Calculated properties

According to PBEsol, Cd₃MgSe₆Zn₂ in P1, no. 1 has a me* of 0.09 m_0.

At the MACE-MPA-0 (machine-learned potential) level, CoGd₂Ir₅Pt₄ in Immm, no. 71 shows a transverse wave speed cT in a polycrystalline solid of 2.146 km/s and an elastic Debye temperature θD of 275.7 K.